Simulation summary

## tetragonal Ca₄BiSbO (I4mm)
QSGW with the vertex results
vertex-corrected QSGW band gap: 2.16 eV
vertex-corrected QSGW direct band gap: 2.40 eV